Ga3PAs2 [P3m1], (11-20) surface, 9.9 Å film / PBE0@PBE / ionization potential 5.81 eV
AlB2N3, sheet / DFT-r2SCAN / ionization potential 5.65 eV
tetragonal ordered Sr0.5Ca0.5TiO3(100) surface [I-42m, no. 121], 10.8 Å thick / DFT-PBEsol / ionization potential 6.33 eV
trigonal Al3PAs2(11-20) surface [P3m1, no. 156], 8.0 Å thick / DFT-PBE / ionization potential 5.48 eV
rhombohedral ordered Hg0.5Zn0.5Te(11-20) surface [R3m, no. 160], 9.1 Å thick / revPBE / ionization potential 5.07 eV
scheelite-type HfSiO4 [I41/a], (001) surface, 10.5 Å film / DFT-PBEsol / ionization potential 7.47 eV
NbReS4, Ta incorporated on the Nb sublattice (Ta_Nb) in a sheet, 25% Ta-doped / DFT-PBE / ionization potential 5.74 eV
boron nitride, free-standing 2D crystal / DFT-HSE06 / ionization potential 6.67 eV